| crystal | space group | theory | volume [Å³ per atom] |
|---|---|---|---|
| Ba2PdH4 | Pnma | r²SCAN+rVV10 | 16.6 |
| ZrTiTaWN5 | R3m | DFT-r2SCAN | 10.3 |
| Li2AgI3 | Cmc2_1 | r²SCAN+rVV10 | 32.7 |
| bixbyite-type Ta2N3 | - | DFT-r2SCAN | 11.6 |
| CuZnAl2GeAs3Se2 | C222 | DFT-r2SCAN | 22.2 |
| Pd2Cd3 | P2/m | r²SCAN+rVV10 | 17.4 |
| Ni6Pt5 | P1 | DFT-r2SCAN | 13.0 |
| Ca4H5(NH)(NH2) | Pmc2_1 | DFT-r2SCAN | 12.3 |
| ZrIr2Pt | P4/mmm | DFT-r2SCAN | 15.7 |
| Mo5InB5 | I-4m2 | DFT-r2SCAN | 11.6 |
| TlTi2OTe2 | P4/mmm | DFT-r2SCAN | 23.6 |
| Fe7Cu2 | Fmmm | DFT-r2SCAN | 11.7 |
| W10Ge10Si9 | P-4 | DFT-r2SCAN | 15.3 |
| Cs3Ga2BTe2S4 | C2/c | r²SCAN+rVV10 | 37.0 |
| HfTa2Nb2W12Os2 | R-3m | DFT-r2SCAN | 16.3 |
| ThCr2Si2-type BaNi2As2 | - | DFT-r2SCAN | 20.1 |
| BaBeGeO4 | Pna2_1 | DFT-r2SCAN | 13.6 |
| LiMgAs | F-43m | r²SCAN+rVV10 | 19.4 |
| Ba2Si | Fm-3m | DFT-HSE06 | 42.6 |
| SrAl2C2 | Fddd | DFT-r2SCAN | 14.0 |
| MnFeOs3 | Cmcm | DFT-r2SCAN | 13.3 |
| KGeTe2 | P-42_1c | DFT-PBEsol | 36.3 |
| Ni9Zn11 | P4/m | DFT-r2SCAN | 11.8 |
| NaCa3TaO6 | R-3c | DFT-r2SCAN | 13.0 |